r²SCAN+rVV10 run on an α-In2Se3-type monolayer of In2SeTe2 (Te-In-Se-In-Te from the bottom), in a form with sixfold metals and the middle anion centred (AbCaB), on the polar form's lattice (remark: not checked against measurements) finished: relative energy (polar phase set to zero) = 341.90 meV per 5-atom cell
r²SCAN+rVV10 run on single-layer α-In₂Se₃-structured Al₂Se₂Te with atomic planes Se/Al/Te/Al/Se from the bottom up, in a form that is polar, but stacked as AbBaC, on its own relaxed lattice (remark: not checked against measurements; the gap closes away from the polar form, so it's sensitive to the k-mesh) finished: relative energy (polar phase set to zero) = -14.95 meV per 5-atom cell